{"formula": "BaSr2Al2MoO9", "sg": "P-3m1, no. 164", "xc": "rMS-RPBEl", "excess enthalpy over a mechanical mixture of P-3m1 Sr3Al2MoO9 and P-3m1 Ba3Al2MoO9 [meV atom⁻¹]": 7.546}